When LaCu$_{4}$GeP$_{2}$ (space group P4/nmm) is calculated with r²SCAN+rVV10, the net magnetic moment μ is 0.00 μ_B/atom.

When Re$_{2}$N (space group P6$_{3}$/mmc) (gap: HSE06, wavelength: 365, period: 100, width: 30, height: 110) is calculated with r²SCAN, with independent particles, the n$_{film}$(365 nm) is 3.91 and the k (film, λ = 365 nm) is 2.45.

We ran the bands' velocities (r²SCAN, with PBEsol's spin-orbit correction) on Sr$_{3}$Au$_{4}$Ge$_{4}$ (space group Immm) and found that its plasma frequency ω$_{p}$ (r²SCAN, with any spin-orbit correction) is 3.69 eV.

When Y$_{2}$Te$_{4}$O$_{11}$ (space group C2/c) is calculated with PBE0, of the electrons alone, at long wavelengths, the optical anisotropy Δn is 0.268 and the optical refractive index is 2.017.

We ran r²SCAN+rVV10 on SbPS$_{4}$ (space group P$\bar{1}$) and found that its incompressibility is 16 GPa.

In experiments on MgSe (zincblende, F-43m), the band gap is 4.0 eV. When wurtzite MgSe is calculated with HSE06, the computed band gap E$_{g}$ is 3.60 eV.

When rock-salt GaTe (space group Fm-3m) is calculated with the Boltzmann equation for a metal (r²SCAN, scaled by Ziman's formula, with PBEsol's spin-orbit correction), the electrical resistivity due to phonon scattering at 77 K in the Ziman approximation, using r2SCAN with any correction for spin-orbit interaction is 3.60 μΩ cm.

We ran r²SCAN, from the Fermi surface on YRh$_{2}$Si (space group P6$_{3}$/mmc) and found that its directionally averaged Drude plasma energy is 3.11 eV.